First-principles data

At the HISS level, a regular As-As bond with added 2 F near the interface of Al2O3 on As-terminated In0.5Ga0.5As(001) (1.2 Å into the In0.5Ga0.5As from interface 1, the upper As-terminated (001) face of In0.5Ga0.5As against Al2O3) (remark: one site in one model; the passivant doesn't stay bonded at the defect; includes a wider rearrangement of the stack; not checked against measurements) shows a total binding energy with respect to 2 isolated F atoms (positive = stable), with the charge state held at +2 of 9.64 eV and a total binding energy with respect to 2 isolated F atoms (positive = stable), with the charge state held at +1 of 8.77 eV.